Calculated properties

compound  space group  system  functional  remark  formation energy [eV]  experiment
NaAuS  P63/mmc  neutral Au vacancy, 24-atom cell, from the pure elements  PET-OMat-S (machine-learned potential)  doubtful: the cell's symmetry or starting geometry may have kept it from a lower structure  -0.1  -
MgZn4Se5  I-4  neutral Se_i center, pure-element reservoirs, 30-atom supercell  LDA  doubtful: it includes the strain energy of another functional's geometry  1.5  -
ZrPd14Bi  P4/mmm  neutral Pd vacancy (site 2 of 5), 32-atom cell, from the pure elements  HSE  doubtful: it includes the strain energy of another functional's geometry  1.2  -
SrPtAl2Si  I4mm  neutral Sr_i center, pure-element reservoirs, 25-atom supercell  SG4  -  5.0  -
Cd3SnSe4  P4/mmm  neutral Se_Cd center (site 1 of 2), pure-element reservoirs, 32-atom supercell  MACE-MPA-0 (machine-learned potential)  -  1.8  -
Hf3ZrC2S2  P3m1  neutral Hf vacancy (site 2 of 3), 32-atom cell, from the pure elements  AM05  doubtful: it includes the strain energy of another functional's geometry  4.6  -
Pd12Au3Bi  P4/mmm  neutral Au_Pd center (site 1 of 5), pure-element reservoirs, 32-atom supercell  PET-OMAD-S (machine-learned potential)  -  -0.2  -
MnFeSi2  P4/mmm  neutral Mn_Fe center, pure-element reservoirs, 32-atom supercell  GGA-PBEsol  -  0.4  -
In2Al3N5  C2  neutral Va_N center (next to 2 Al and 2 In), pure-element reservoirs, 30-atom supercell  GGA-PBEsol  -  3.3  -
WMnFeAl  F-43m  neutral Al vacancy, 32-atom cell, from the pure elements  SevenNet-l3i5 (machine-learned potential)  -  2.6  -
r-BN  -  neutral He_i center, B-rich environment, 50 atoms per supercell  OFR2  doubtful: it includes the strain energy of another functional's geometry  1.1  -
Ga3Al5N7As  Cm  neutral N vacancy (site 1 of 7), 32-atom cell, from the pure elements  BLYP  doubtful: it includes the strain energy of another functional's geometry  5.0  -
InAlPSb  R3m  neutral In_Al center (next to 3 P and 1 Sb), pure-element reservoirs, 32-atom supercell  r²SCAN  -  0.1  -
LaIr3Pt2  P6/mmm  neutral Ir_Pt center, pure-element reservoirs, 36-atom supercell  TM  doubtful: it includes the strain energy of another functional's geometry  0.7  -
Cd5ZnS5Te  P3m1  neutral Va_S center (site 2 of 5), pure-element reservoirs, 36-atom supercell  r2SCAN+D4  -  3.3  -
LaYAsSb  R3m  neutral Sb_i center, pure-element reservoirs, 28-atom supercell  LDA  doubtful: it includes the strain energy of another functional's geometry  1.6  -
Y2Pt4InGa3  P-4m2  neutral Va_Pt center (site 3 of 3), pure-element reservoirs, 30-atom supercell  r2SCAN+SOC  -  1.9  -
HfGe3O8  P2/m  neutral O vacancy (site 4 of 4), 48-atom cell, from the pure elements  r2SCAN+rVV10  doubtful: it includes the strain energy of another functional's geometry  6.0  -
Y4ScSe7  Cm  neutral Va_Se center (site 4 of 7), pure-element reservoirs, 36-atom supercell  SOGGA  doubtful: it includes the strain energy of another functional's geometry  4.1  -
MgZn7O8  C2  neutral Li_i center, pure-element reservoirs, 32-atom supercell  HSE  doubtful: it includes the strain energy of another functional's geometry  0.1  -
K2NaCoN6O12  Fm-3  neutral Co_N center, pure-element reservoirs, 44-atom supercell  r2SCAN+rVV10  -  1.3  -
Hf4GaN2  P2_1/m  neutral N_Ga center, pure-element reservoirs, 28-atom supercell  r²SCAN  doubtful  -1.2  -
Pb8S4Se3Te  P-1  neutral Te_Pb center (site 1 of 4), pure-element reservoirs, 32-atom supercell  BEEF-vdW  doubtful: it includes the strain energy of another functional's geometry  2.1  -
MnFe6Ge  P-6m2  neutral O_i center, pure-element reservoirs, 24-atom supercell  r²SCAN  -  -1.3  -
Ti2CoAl  I4/mmm  neutral Al vacancy, 32-atom cell, from the pure elements  GGA-PBEsol  -  3.6  -
TiWP2  P-3m1  neutral Ti_i center, pure-element reservoirs, 36-atom supercell  GGA-PBEsol  -  3.8  -
ZrCoZnIn  F-43m  neutral C_i center, pure-element reservoirs, 32-atom supercell  r²SCAN  -  1.3  -
Mg4Au5Al  P4/mmm  neutral Va_Au center (site 1 of 3), pure-element reservoirs, 40-atom supercell  PET-OMat-S (machine-learned potential)  -  1.3  -
β-ThSi2  -  neutral Va_Si center, Si-rich environment, 24 atoms per supercell  PET-MAD-S 1.6 (machine-learned potential)  -  0.3  -
BaAl2Sn2  I4/mmm  neutral Va_Al center, pure-element reservoirs, 25-atom supercell  PET-OMat-S (machine-learned potential)  -  0.1  -
Y6Rh5Pd  Cmmm  neutral Y vacancy (next to 2 Pd and 6 Rh), 36-atom cell, from the pure elements  PET-OMat-S (machine-learned potential)  -  2.9  -
cubic diamond (C)  -  neutral Va_C center, pure-element reservoirs, 54-atom supercell  GGA-PBEsol  -  6.2  C (graphite, P63/mmc): vacancy formation energy 7 eV (for C)